Calculated properties

Crystal  Space group  Method  Plasma frequency [eV]  Rms Fermi velocity [×10⁵ m/s]  Resistivity times mean free path [×10⁻¹⁶ Ω m²]  Lowest plasma frequency [eV]  Highest plasma frequency [eV]  Resistivity times mean free path along best axis [×10⁻¹⁶ Ω m²]
IrBi₂AgO₈  Cmmm, No. 65  r²SCAN  1.54  3.14  69.7  1.47  1.62  64.6
Ca2RuRh3Si4  P-4m2  r²SCAN  4.03  5.63  17.9  3.77  4.50  16.0
ScCu3Zn6  P21/c  r²SCAN  4.63  5.80  14.2  4.28  5.02  12.5
PtMo₃B₃  Cmcm, No. 63  r²SCAN  3.75  4.04  15.2  3.42  4.04  13.8